Simulation summary

At the PBEsol level, the orthorhombic Sc3CoC4(010) surface [Immm] (slab thickness = 4.3 Å) shows a mean distance to the nearest neighbour of 1.769 Å, a distance between the film's outermost nuclei of 3.333 Å and a shortest distance between two atoms of 1.347 Å. According to PBE, an atomically thin sheet of Hf2Se3S has a mean distance to the nearest neighbour of 2.628 Å, a height between the outermost atoms of 3.192 Å, a lattice constant a of 7.469 Å and a mean distance from Hf to its 6 nearest neighbours of 2.652 Å. According to PBE, the tetragonal IrCoSi4(101) surface [P4/mmm] (slab thickness = 12.8 Å) has a mean distance to the nearest neighbour of 2.306 Å, a distance between the film's outermost nuclei of 10.90 Å and a shortest distance between two atoms of 2.253 Å. At the PBEsol level, the L12 AlFe3(111) surface (slab thickness = 6.2 Å) shows a mean distance to the nearest neighbour of 2.474 Å, a distance between the film's outermost nuclei of 4.492 Å and a shortest distance between two atoms of 2.454 Å. According to PBEsol, a slab model of the (100) surface of VO2 (about 11 Å thick, with selenium in place of the outermost oxygen) has a mean distance to the nearest neighbour of 1.916 Å, a height between the outermost atoms of 12.48 Å and a distance from a replaced site to the nearest atom of the rest of the film of 2.421 Å. According to PBEsol, the orthorhombic CoRu(001) surface [Cmcm] (slab thickness = 11.7 Å) has a mean distance to the nearest neighbour of 2.390 Å, a distance between the film's outermost nuclei of 9.890 Å and a shortest distance between two atoms of 2.310 Å. According to PBE, the trigonal ZnSiP2(11-20) surface [P3m1] (slab thickness = 3.8 Å) has a mean distance to the nearest neighbour of 2.200 Å, a distance between the film's outermost nuclei of 2.684 Å and a shortest distance between two atoms of 2.154 Å. At the PBEsol level, a slab model of the (0001) surface of Sb (about 15 Å thick, with arsenic in place of the outermost antimony) shows a mean distance to the nearest neighbour of 2.866 Å, a height between the outermost atoms of 12.18 Å and a distance from a replaced site to the nearest atom of the rest of the film of 2.808 Å. According to r2SCAN, the (11-20) surface of PbCdSSe [P3m1] (8.1 Å film) has a mean distance to the nearest neighbour of 2.631 Å, a distance between the film's outermost nuclei of 7.007 Å and a shortest distance between two atoms of 2.530 Å. At the r2SCAN level, the trigonal BeCdZnSe3(11-20) surface [P3m1] (slab thickness = 4.0 Å) shows a mean distance to the nearest neighbour of 2.299 Å, a distance between the film's outermost nuclei of 2.848 Å and a shortest distance between two atoms of 2.136 Å. According to PBEsol, the rhombohedral Ga4AlSb5(11-20) surface [R3m] (slab thickness = 8.7 Å) has a mean distance to the nearest neighbour of 2.641 Å, a distance between the film's outermost nuclei of 7.181 Å and a shortest distance between two atoms of 2.627 Å. At the PBEsol level, the (11-20) surface of Hf2Zr2C3N [R-3m] (8.2 Å film) shows a mean distance to the nearest neighbour of 2.204 Å, a distance between the film's outermost nuclei of 6.467 Å and a shortest distance between two atoms of 2.150 Å. According to PBEsol, the beta-AuSe(010) surface (slab thickness = 5.6 Å) has a mean distance to the nearest neighbour of 2.461 Å, a distance between the film's outermost nuclei of 4.193 Å and a shortest distance between two atoms of 2.404 Å. According to PBE+D3(BJ), an atomically thin sheet of trigonal BeCl2 [P-3m1] (4-layer) has a mean distance to the nearest neighbour of 2.249 Å and a height between the outermost atoms of 19.77 Å. According to PBE, the (001) surface of B20 CoSi [P213] (6.6 Å film) has a mean distance to the nearest neighbour of 2.306 Å, a distance between the film's outermost nuclei of 5.116 Å and a shortest distance between two atoms of 2.288 Å. At the PBEsol level, the orthorhombic MoFe2B4(001) surface [Immm] (slab thickness = 12.5 Å) shows a mean distance to the nearest neighbour of 1.935 Å, a distance between the film's outermost nuclei of 10.81 Å and a shortest distance between two atoms of 1.780 Å. At the PBE level, the rock-salt MnO(001) surface [Fm-3m] (slab thickness = 8.9 Å) (remark: not the ground state) shows a mean distance to the nearest neighbour of 2.223 Å, a distance between the film's outermost nuclei of 6.757 Å and a shortest distance between two atoms of 2.223 Å. According to PBEsol, the (101) surface of Zr4AuP [P4/mcc] (8.3 Å film) has a mean distance to the nearest neighbour of 2.668 Å, a distance between the film's outermost nuclei of 6.729 Å and a shortest distance between two atoms of 2.582 Å. According to PBE, the cubic NiAsSe(001) surface [P213] (slab thickness = 5.9 Å) has a mean distance to the nearest neighbour of 2.366 Å, a distance between the film's outermost nuclei of 4.431 Å and a shortest distance between two atoms of 2.319 Å. At the PBEsol level, the monoclinic TeSe5(100) surface [C2] (slab thickness = 21.0 Å) shows a mean distance to the nearest neighbour of 2.461 Å, a distance between the film's outermost nuclei of 19.57 Å and a shortest distance between two atoms of 2.325 Å. According to PBE, a slab model of the (100) surface of Mo2SiGe (about 10 Å thick, with tungsten in place of the outermost molybdenum) has a mean distance to the nearest neighbour of 2.519 Å, a height between the outermost atoms of 8.788 Å and a distance from a replaced site to the nearest atom of the rest of the film of 2.477 Å. At the r2SCAN level, the orthorhombic CdZnTe2(100) surface [Pmn21] (slab thickness = 4.5 Å) shows a mean distance to the nearest neighbour of 2.622 Å, a distance between the film's outermost nuclei of 2.848 Å and a shortest distance between two atoms of 2.569 Å. According to PBE, the rock-salt YAs(001) surface [Fm-3m] (slab thickness = 5.8 Å) has a mean distance to the nearest neighbour of 2.872 Å, a distance between the film's outermost nuclei of 3.092 Å and a shortest distance between two atoms of 2.872 Å. At the PBE level, the monoclinic In2GaAlAs4(010) surface [Cm] (slab thickness = 8.4 Å) shows a mean distance to the nearest neighbour of 2.521 Å, a distance between the film's outermost nuclei of 6.997 Å and a shortest distance between two atoms of 2.458 Å. According to PBE+D3(BJ), an atomically thin sheet of triclinic AgSiF6 [P-1] (1L) has a mean distance to the nearest neighbour of 1.763 Å, a height between the outermost atoms of 2.491 Å, a lattice constant a of 4.690 Å and a lattice constant b of 5.164 Å. At the PBEsol level, the rhombohedral Pb2CGe(11-20) surface [R3m] (slab thickness = 8.2 Å) shows a mean distance to the nearest neighbour of 2.264 Å, a distance between the film's outermost nuclei of 6.772 Å and a shortest distance between two atoms of 1.893 Å. At the PBE level, a slab model of the (100) surface of WMoSi4 (t_film ≈ 9 Å, surface ∥ parent {110}_tet, Nb replacing the outermost Mo) shows a mean distance to the nearest neighbour of 2.561 Å, a height between the outermost atoms of 7.017 Å and a distance from a replaced site to the nearest atom of the rest of the film of 2.642 Å. At the PBE level, the (10-10) surface of Hf2ZrTa3N6 [P-62m] (9.2 Å film) shows a mean distance to the nearest neighbour of 2.139 Å, a distance between the film's outermost nuclei of 7.652 Å and a shortest distance between two atoms of 2.017 Å. At the PBE level, a slab model of the (11-20) surface of Rh (about 8 Å thick, with molybdenum in place of the outermost rhodium) shows a mean distance to the nearest neighbour of 2.599 Å, a height between the outermost atoms of 6.607 Å and a distance from a replaced site to the nearest atom of the rest of the film of 2.596 Å. At the PBEsol level, a slab model of the (100) surface of Ag2NiSn (thickness ≈ 9 Å, indices referred to the ordered cell, Cu substituted for the outermost Ni) shows a mean distance to the nearest neighbour of 2.758 Å, a height between the outermost atoms of 7.141 Å and a distance from a replaced site to the nearest atom of the rest of the film of 2.720 Å. According to PBE+D3(BJ), an atomically thin sheet of monoclinic InS [C2/m] (5-layer) has a mean distance to the nearest neighbour of 2.559 Å, a height between the outermost atoms of 19.37 Å and a mean spacing of the layers of 4.102 Å. At the PBE level, the orthorhombic Na4SbVAs4(010) surface [I222] (slab thickness = 7.0 Å) shows a mean distance to the nearest neighbour of 2.635 Å, a distance between the film's outermost nuclei of 7.627 Å and a shortest distance between two atoms of 2.286 Å.